Computed values

With LAK, we obtain for trigonal Ga2 S3 Te1 Tl2 (P3m1, #156) (remark: doubtful: it includes the strain energy of another functional's geometry) a formation energy from the elements of -0.34 eV/atom.
With r2SCAN, we obtain for monoclinic O7 Pb2 Sr1 Zr1 (C2, #5) (remark: doubtful) an εs of 24.2.
Calculations on trigonal Cs1 I1 O6 Pt1 (P312, #149) with r²SCAN+D3(BJ)-ATM yield a formation energy from the elements of -0.84 eV/atom.
Calculations on tetragonal Ag4 Ga2 La1 (I4/mmm, #139) with WC yield a calculated Eg of 0.00 eV.
With GLLB-SC, we obtain for orthorhombic Al2 In1 Sb3 (Imm2, #44) a hole effective mass (harmonic mean over directions) of 0.170 m_e.
With PBEsol, we obtain for Zr6CN5 (R32) a DOS within ~0.4 eV of EF of 0.582 states/eV per atom, a shear modulus (VRH average) of 111.6 GPa, a Young's modulus (Voigt–Reuss–Hill average) of 288.6 GPa, an elastic constant C11 of 424.0 GPa, an elastic constant C12 of 146.1 GPa and an elastic constant C13 of 80.86 GPa.
With rSCAN, we obtain for TiRuCoGa (F-43m) (at 2 GPa) a DOS within ~0.2 eV of EF of 0.115 states/eV per atom.
With r2SCAN, we obtain for Ru4Al3In9 (P1) (+2.4% biaxial strain in the (001) plane) an a-axis lattice constant of 7.100 angstrom, a unit-cell edge length b of 7.134 angstrom, a lattice parameter c of 6.845 angstrom, a crystal density of 7.283 g/cm3, an average nearest-neighbor distance of 2.628 angstrom and a shortest In nearest-neighbour distance of 2.609 angstrom.
Calculations on NbPtS3Se (Pm) with HSE06+D3(BJ) yield an atomic volume of 18.0 Å³/atom.
Calculations on tetragonal Ge1 Hf2 O8 Si1 (I-4m2, #119) with PBEsol yield an atomic volume of 11.1 Å³/atom.
Calculations on orthorhombic strontium stannate (Cmcm, #63) (-0.8% uniaxial strain along [100]) with PBEsol yield an εs of 12.7. Experimentally, unstrained SrSnO3 (perovskite, Pnma) has a static permittivity of 18 (ceramic, 293 K, at 1 MHz).
With r2SCAN, we obtain for trigonal Al4 As3 In2 P3 (P3m1, #156) (+2% biaxial strain in the (0001) plane) an atomic volume of 24.1 Å³/atom.
With HSE06, we obtain for trigonal Li1 Se2 Y1 (P3m1, #156) (remark: doubtful: it includes the strain energy of another functional's geometry) a formation energy from the elements of -1.92 eV/atom.
Calculations on monoclinic magnesium metastannate (P2_1/m, #11) with rVV10 yield an atomic volume of 14.1 Å³/atom.
With r2SCAN, we obtain for tetragonal Hg1 Sn1 Te4 Zn2 (I-4, #82) (remark: doubtful: the gap is so narrow that the bands may be crossed or inverted) a calculated minimum direct band gap of 1.118 eV.
With PBEsol, we obtain for cubic Nb3 O8 W1 (Pm-3m, #221) (+1.6% uniaxial strain along [111]) a wavenumber of the lowest-lying optical phonon at the Brillouin zone centre (negative if imaginary) of -191.2 cm-1.